First-principles data

the reaction CH3NH2* → CH3NH* + H* on Si-terminated Mo3Si(110) by rev-vdW-DF2 (remark: this method missed its lab check) → ETS − EIS, with the adsorbed reactant as initial state 1.36 eV, ETS relative to the gas-phase reactant 0.07 eV
amorphous In-Ga-Zn oxide (In:Ga:Zn = 4:2:3), O atom (bonded to 4 In; 2.49 Å from the defect) at an O vacancy holding one H (charge -1; as H on metal; the missing O was bonded to 3 In; nearest metals In at 1.4 Å, In at 2.1 Å, In at 2.3 Å, Zn at 2.9 Å and Zn at 3.3 Å) by r2SCAN (remark: such values missed their lab check; a learned potential made the glass; it may ionize in a larger cell; metals trap two of the electrons, and in HSE06 such forms are almost never as stable as charge +1) → C_Q(¹⁷O) 2.42 MHz, EFG asymmetry parameter η 0.85
OH-terminated amorphous SiO₂ (4.1 OH nm⁻²), band of the O-H stretch of hydrogen-bonded OH bonded to Si (the lower in wavenumber of 2 such; one mode per cell) at the reacting site before the step O-H* + SiH3(NiPr2) → O-SiH3* + HNiPr2, cell area 1.5 nm² by rev-vdW-DF2 (remark: such values missed their lab check in r2SCAN+rVV10; one small patch, and a learned potential made the glass) → harm. freq. 3373 cm-1
bare TiN(100), HfCl4 adsorbed on a full inhibitor layer of butanal (bound by butanal → C4H7O* + ½ H2; 5.6 per nm²), 1.78 nm² cell, gas at 10 Pa by transition-state theory on optB88-vdW//r2SCAN+rVV10 (remark: not checked against measurements; with estimated vibrations) → log10 of the equilibrium fractional coverage by the intact molecule at 250 °C, ignoring reactions -7.9
a-InGaZnO (In:Ga:Zn = 4:1:1), O atom (bonded to 4 In; 3.15 Å from the defect) at an O vacancy (charge 0; the missing O was bonded to 2 In, 1 Ga and 1 Zn; nearest metals Ga at 1.3 Å, In at 2.0 Å, In at 2.4 Å, Zn at 2.5 Å and In at 3.5 Å) by r2SCAN (remark: not checked against measurements; a learned potential made the glass; with the core hole its sign may differ) → O 1s XPS binding energy shift (initial-state approximation) referenced to the mean of all O sites in the defect-free film 0.27 eV, initial-state O 1s core-level binding energy shift relative to the same atom in the defect-free structure 0.23 eV
F at the Σ3 (112)[1-10] symmetric tilt grain boundary in fcc Ir, one solute atom per 0.72 nm² by PBEsol (remark: only its sign in r2SCAN was checked against measurements) → Rice-Wang change in work of separation per solute atom, solute at its most stable site on either fracture surface (negative if embrittling) -3.83 eV
a-InGaZnO (In:Ga:Zn = 1:1:2), O atom (neighbours Zn at 1.99 Å (which has 4 O), In at 2.09 Å (6 O), In at 2.10 Å (6 O), Zn at 2.11 Å (3 O); 2.53 Å from the defect) at interstitial H (charge -1; as H on metal; nearest metals Zn at 1.6 Å, Zn at 1.9 Å, Zn at 2.6 Å, Ga at 2.8 Å and Zn at 3.2 Å) by r2SCAN (remark: not checked against measurements; a learned potential made the glass; usually not the lowest form at this charge; without the cell's charged background, about 0.2 eV higher per unit of positive charge; with the core hole its sign may differ) → O 1s XPS binding energy shift (initial-state approximation) referenced to the mean of all O sites in the defect-free film -0.14 eV, initial-state O 1s core-level binding energy shift relative to the same atom in the defect-free structure -0.63 eV
hexagonal La₂O₃, Va_La–N_O complex, charge +1, spin 1/2, on the O site with 4 La at a mean 2.39 Å, about C1 symmetry, nucleus: La with 7 O at 2.35 to 2.61 Å and 1 N at 2.96 Å, 2.96 Å from the atom with the most spin by DD-PBE0 on HSE06 geometries (remark: the isotropic part lacks core polarization) → A_iso(¹³⁹La) 26.0 MHz, lanthanum-139 axial hyperfine parameter b (with A∥ = a + 2b) 1.73 MHz
fluorine substituting for oxygen in amorphous InGaZnO₄ with a low density of 5.53 g/cm³, where the host O had bonds of 1.96 Å to Zn and 2.05 and 2.07 Å to In, Fermi level at the bottom of the conduction band, with respect to 1/2 F₂ and 1/2 O₂ by HSE06 (relaxed in HSE06) (remark: a learned potential made the glass; not checked against measurements; one site in one model) → defect formation energy E^f[X^q] for q = +1 -0.96 eV
Ge, Cr_Ge, overall spin moment 2 μB when the defect charge is 0, 3 μB when it is -1 by DD-r2SCAN (remark: may be a broken-symmetry spin state) → ΔQ (0/-1) 3.17 amu^½ Å, maximum ionic displacement between the 0 and -1 charge states 0.15 Å
clean Si(001)-(2×1) under −1.5% biaxial strain, reaction Ge2H6(g) → GeH3* + GeH3* (dissociative adsorption; the two halves go to facing atoms of two dimer rows) at whichever two nearby dimer atoms give the lowest path (bare Si and bare Si), 2.29 nm² surface cell by r2SCAN+rVV10 (remark: not checked against measurements; a state with two lone dangling bonds may have a lower, spin-polarized form) → E(product) − E(separated reactants) -2.16 eV
4H-SiC, Oᵢ–Cᵢ complex, 4H polytype, charge +1, spin 1/2, about Cs symmetry, nucleus: C with 1 C at 1.44 Å and 3 Si at 1.85 to 1.92 Å, 1.44 Å from the atom with the most spin by PBEsol on HSE06 geometries → ¹³C isotropic hyperfine parameter a_iso -8.54 MHz, anisotropic ¹³C HFC A_aniso (A∥ = A_iso + 2A_aniso) 7.17 MHz, spin density integrated over the atom's Voronoi cell 0.077 electrons
amorphous In-Ga oxide (In:Ga = 1:5), O atom (bonded to 1 In and 2 Ga at 1.82 to 2.07 Å), defect-free, quenched sample 1 by r2SCAN (remark: such values missed their lab check; a learned potential made the glass) → C_Q(¹⁷O) 4.98 MHz, EFG asymmetry parameter η 0.67
the reaction Mo(CO)3* → Mo(CO)2* + CO* on Mo(110) by RPBE//rev-vdW-DF2 → ETS − EIS, with the adsorbed reactant as initial state 0.29 eV
gaseous CoFCl, name: chlorofluorocobalt by binary-encounter-Bethe (BEB) theory on Hartree-Fock orbitals with an ωB97M-V threshold (remark: not checked against measurements; Hartree-Fock's electronic state may differ from DFT's) → electron collisional ionisation rate coefficient in a Maxwellian plasma with kT_e = 2 eV 1.3e-16 m³/s, electron collisional ionisation rate coefficient in a Maxwellian plasma with kT_e = 3 eV 1.2e-15 m³/s, electron collisional ionisation rate coefficient in a Maxwellian plasma with kT_e = 5 eV 8.4e-15 m³/s, electron collisional ionisation rate coefficient in a Maxwellian plasma with kT_e = 10 eV 4.6e-14 m³/s
coherent rutile TiO₂/GeO₂ multilayer with periodic (100) stacking, 7/1 cation-layer sequence, stress-free, sp. gr. P2/m, ideal rutile axis convention by r2SCAN+rVV10 (remark: not checked against measurements) → a-axis lattice constant 4.569 Å, cell length b 4.562 Å, lattice parameter c 2.939 Å, Vf.u. 30.63 Å3, largest deviation of α, β or γ from 90° 0.1 degrees